Calculated properties

Q: What does DFT-PBEsol give for a neutral carbon vacancy (site 3 of 7) in Hf4Zr4C7N [Cm, No. 8] (48-atom cell)?
A: The density of electronic states g(E) within roughly 0.4 eV on either side of the Fermi level is 0.204 states/eV per atom.